1. a-In–Ga–Zn–O with cation ratio In:Ga:Zn = 2:1:1, O atom (bonded to 4 In at 2.14 to 2.21 Å), pristine structure from quench run 8: r2SCAN with semicore states (remark: such values missed their lab check; a learned potential made the glass) ¹⁷O quadrupolar coupling constant C_Q 1.27 MHz
2. hydroxylated m-ZrO₂(001) (7.5 μ-OH per nm²), band of the O-H stretch of hydrogen-bonded OH bonded to two Zr (2 modes per cell) at the reacting site before the step O-H* + HfCl4 → O-HfCl3* + HCl, in-plane cell area of 1.1 nm²: PBEsol avg. bond length (stretching bonds) 0.994 Å